| formula | system | theory | result |
|---|---|---|---|
| one Cl2 molecule on free-standing graphene with a six-atom hole (one ring) whose 6 rim atoms are replaced by N | at the transition state for passing through | r²SCAN+rVV10 | harmonic frequency of the adsorbate's highest mode (frozen substrate) 564 cm^-1; harmonic frequency of the adsorbate's 2nd highest mode (frozen substrate) 224 cm^-1; 3rd largest harmonic wavenumber from the guest-only partial Hessian (sheet fixed) 208 cm^-1; imaginary frequency along the reaction coordinate with the sheet fixed 114 cm^-1 |
| one H₂S molecule on free-standing nanoporous monolayer h-BN (one six-atom ring removed, 6 rim atoms each terminated by one H) | at the saddle point for passage through the sheet | r²SCAN+rVV10 | harmonic vibrational wavenumber ν̃ of the guest, 7th highest mode, host atoms frozen 220 cm^-1; harmonic vibrational wavenumber ν̃ of the guest, 8th highest mode, host atoms frozen 141 cm^-1 |